Simulation summary

PBEsol predicts that HgBi2 [P-3m1] (remark: doubtful: it relaxed to a cell whose proportions differ from the given one's by over 8%) has a B0 of 30 GPa.
SevenNet-0 (machine-learned potential) predicts that a neutral O vacancy in SrZnO2 [P3121] (36-atom simulation cell, with respect to the elemental phases) has an E_f of 4.43 eV.
GAM gives Bi at the S position (next to 1 S) in BaPd2S4 [P21/m] (1 out of 16) a total magnetic moment per cell of 1 Bohr magnetons and a maximum spin magnetic moment on a single atom of 0.322 Bohr magnetons.
r²SCAN gives CdHg3Se3S [R3m] a ΔH_mix relative to CdHg3Se4 (P-43m) and CdHg3S4 (P-43m) of 3.779 meV/atom.
r²SCAN predicts that Bi at the Sr position in alpha-Sr2VO4 (1 out of 10) has a D(E) averaged from about 0.4 eV below to about 0.4 eV above EF of 0.224 states/eV per atom, a DOS spin polarization near EF of 96.55 %, a total magnetic moment per cell of 6 Bohr magnetons and a maximum spin magnetic moment on a single atom of 1.068 Bohr magnetons.
MACE-MPA-0 (machine-learned potential) gives Au3Ag7 [C2/m] a lowest zone-center optical phonon frequency (negative if imaginary) of 49.46 1/cm.
r²SCAN predicts that Ti4RhPd [P4/mmm] has a ΔEf of -0.57 eV atom⁻¹.
r²SCAN predicts that Sc3C2 [P-3m1] has a D(E) averaged from about 0.4 eV below to about 0.4 eV above EF of 0.347 states/eV per atom.
r²SCAN predicts that NiPt3Cu12 [Im-3m] has a D(E) averaged from about 0.4 eV below to about 0.4 eV above EF of 0.516 states/eV per atom and a ΔH_mix relative to PtCu3 (Pm-3m) and NiCu3 (Pm-3m) of 6.104 meV/atom.
r²SCAN+D3(BJ) gives the (10-10) surface of V2W [P-3m1] (14.7 Å film) a theoretical band-gap energy of 0.00 eV.
HSE06+D3 gives a sheet of In4S2Se3Te [Pm] (1-layer) (remark: doubtful) an electron affinity χ of 5.33 eV.
BEEF-vdW gives a neutral Mn-on-Ag antisite in Mn2Pd9Ag [P4/mmm] (48-atom simulation cell, with respect to the elemental phases) (remark: doubtful: it includes the strain energy of another functional's geometry) an E_f of -0.88 eV.
PET-MAD-S 1.6 (machine-learned potential) predicts that ZnCd4SeS4 [P1] has a ΔEf of -0.85 eV atom⁻¹.
PBEsol gives a neutral Cu-on-W antisite (next to 4 Ag and 8 Al) in W2Ag2CuAl3 [P4mm] (32-atom simulation cell, with respect to the elemental phases) an E_f of -0.90 eV.
PBEsol gives CaLaPTe(11-20) [R3m] (slab thickness = 15.1 Å) an ionization energy of 3.89 eV.
r²SCAN+D4 gives InAl5As6 [C2] a ΔEf of -0.57 eV atom⁻¹.